Simulation summary

Q: What does r²SCAN give for the H-decorated V_O near the interface between the (001) face of monoclinic HfO2 and amorphous SiO2 (0.5 Å into the monoclinic HfO2 from interface 2) (remark: one site in one model; the passivant doesn't stay bonded at the defect; includes a wider rearrangement of the stack; its depth differs with its charge; the same calculation in HSE06 missed its lab check)?
A: The CTL (+3/+1) relative to the m-HfO2 VBM is 1.79 eV.